Calculated properties

amorphous-phase In<sub>2</sub>O<sub>3</sub>, In atom (bonded to 6 O; 2.54 Å from the defect) at interstitial H (charge -1; as H on metal; nearest metals In at 1.8 Å, In at 2.3 Å, In at 2.5 Å, In at 2.5 Å and In at 3.2 Å) by HSE06 on r²SCAN geometries (remark: such values missed their lab check, which had only other elements; a learned potential made the glass; usually not the lowest form at this charge) => QCC C_Q for In-115 210 MHz
amorphous In-Zn mixed oxide with a molar In-to-Zn ratio of 5:1, In atom (bonded to 5 O; 2.82 Å from the defect) at an O vacancy (charge +2; the missing O was bonded to 4 In; nearest metals In at 2.1 Å, In at 2.2 Å, In at 2.4 Å, In at 2.8 Å and In at 3.6 Å) by LAK on r²SCAN geometries (remark: such values missed their lab check, which had only other elements; a learned potential made the glass; the sign means little, as η is near 1) => QCC C_Q for In-115 -84 MHz
In-Ga-Zn oxide (amorphous, 3:2:1 metal atomic ratio), In atom (with a share of the trapped electrons; neighbours O at 2.16, 2.28, 2.31 and 2.38 Å; nearest metal In at 2.89 Å; 5.52 Å from the defect) at interstitial H (charge -1; as a hydroxyl; nearest metals Ga at 2.3 Å, Zn at 2.5 Å, Ga at 2.6 Å, In at 2.8 Å and In at 2.8 Å) by HSE06 on r²SCAN geometries (remark: such values missed their lab check, which had only other elements; a learned potential made the glass; metals trap two of the electrons, and in HSE06 such forms are almost never as stable as charge +1; includes a lasting rearrangement of the glass) => QCC C_Q for In-115 -321 MHz, quadrupolar asymmetry parameter η<sub>Q</sub> 0.59
amorphous InGaZnO4 (cooled at 270 K/ps), In atom (bonded to 5 O; 3.66 Å from the defect) at an O vacancy (charge 0; the missing O was bonded to 1 In and 2 Ga; nearest metals Ga at 1.4 Å, Ga at 1.5 Å, In at 2.3 Å, In at 3.3 Å and In at 3.7 Å) by HSE06 on r²SCAN geometries (remark: such values missed their lab check, which had only other elements; a learned potential made the glass; includes a lasting rearrangement of the glass) => QCC C_Q for In-115 245 MHz
In-Ga-Zn oxide (amorphous, 3:1:1 metal atomic ratio), In atom (bonded to 6 O; 2.42 Å from the defect) at interstitial H (charge +1; as a hydroxyl; nearest metals In at 2.4 Å, In at 2.5 Å, In at 2.6 Å, Ga at 3.1 Å and In at 3.1 Å) by LAK on r²SCAN geometries (remark: such values missed their lab check, which had only other elements; a learned potential made the glass; the sign means little, as η is near 1) => QCC C_Q for In-115 126 MHz
In-Ga-Zn oxide (amorphous, 3:1:2 metal atomic ratio), In atom (with a share of the trapped electrons; neighbours O at 2.05, 2.08, 2.27, 2.33 and 2.59 Å; nearest metal In at 2.82 Å; 3.59 Å from the defect) at interstitial H (charge -1; as a hydroxyl; nearest metals Zn at 2.2 Å, In at 2.5 Å, In at 2.7 Å, Ga at 3.3 Å and Ga at 3.3 Å) by HSE06 on r²SCAN geometries (remark: such values missed their lab check, which had only other elements; a learned potential made the glass; the structure isn't a minimum in HSE06; it may ionize in a larger cell; metals trap two of the electrons, and in HSE06 such forms are almost never as stable as charge +1; includes a lasting rearrangement of the glass) => QCC C_Q for In-115 252 MHz, quadrupolar asymmetry parameter η<sub>Q</sub> 0.76
In-Ga-Zn oxide (amorphous, 5:1:6 metal atomic ratio), In atom (bonded to 5 O and 1 H; to 6 O without the defect; 2.08 Å from the defect) at an O vacancy holding one H (charge -1; as H on metal; the missing O was bonded to 3 In; nearest metals In at 1.9 Å, In at 2.2 Å, In at 2.4 Å, In at 2.5 Å and Ga at 3.6 Å) by DFT (r2SCAN) (remark: such values missed their lab check, which had only other elements; a learned potential made the glass; it may ionize in a larger cell; metals trap two of the electrons, and in HSE06 such forms are almost never as stable as charge +1; includes a lasting rearrangement of the glass) => QCC C_Q for In-115 243 MHz, quadrupolar asymmetry parameter η<sub>Q</sub> 0.89
In-Ga-Zn oxide (amorphous, 2:1:1 metal atomic ratio), In atom (bonded to 5 O; 3.98 Å from the defect) at an O vacancy holding one H (charge +1; as H on metal; the missing O was bonded to 3 In and 1 Zn; nearest metals Zn at 1.9 Å, In at 2.1 Å, In at 2.5 Å, In at 2.6 Å and Zn at 3.5 Å) by HSE06 on r²SCAN geometries (remark: such values missed their lab check, which had only other elements; a learned potential made the glass) => QCC C_Q for In-115 -176 MHz
In-Ga-Zn oxide (amorphous, 1:2:1 metal atomic ratio), In atom (with a share of the trapped electrons; neighbours O at 2.16, 2.34, 2.40 and 2.64 Å; nearest metal Ga at 2.94 Å; 2.52 Å from the defect) at an O vacancy holding one H (charge -1; as H on metal; the missing O was bonded to 1 In and 2 Ga; nearest metals Ga at 1.9 Å, In at 2.5 Å, Ga at 2.7 Å, In at 3.0 Å and In at 3.6 Å) by DFT (r2SCAN) (remark: such values missed their lab check, which had only other elements; a learned potential made the glass; metals trap two of the electrons, and in HSE06 such forms are almost never as stable as charge +1; includes a lasting rearrangement of the glass) => QCC C_Q for In-115 -386 MHz, quadrupolar asymmetry parameter η<sub>Q</sub> 0.54
In-Ga-Zn oxide (amorphous, 4:2:3 metal atomic ratio), In atom (bonded to 5 O at 2.04 to 2.20 Å), no defects, quench #1 by HSE06 on r²SCAN geometries (remark: such values missed their lab check, which had only other elements; a learned potential made the glass) => QCC C_Q for In-115 -137 MHz
In-Ga-Zn oxide (amorphous, 10:1:1 metal atomic ratio), In atom (bonded to 6 O at 2.12 to 2.31 Å), no defects, quench #2 by DFT (r2SCAN) (remark: such values missed their lab check, which had only other elements; a learned potential made the glass) => QCC C_Q for In-115 166 MHz, quadrupolar asymmetry parameter η<sub>Q</sub> 0.56